First-principles data

With rev-vdW-DF2, we obtain for the band of the O-H stretch of hydrogen-bonded OH bonded to Si (the higher in wavenumber of 2 such; one mode per cell) at the reacting site after the step O-H* + RuCpEt(CO)2 → O-Ru(C5H5)(CO)2* + C2H6 on SiO₂(101) (α-cristobalite, 4.9 single silanols/nm²) (1.6 nm² cell) (remark: such values missed their lab check in r2SCAN+rVV10; the product may have lower forms) a ν̃_harm of 3459 cm⁻¹.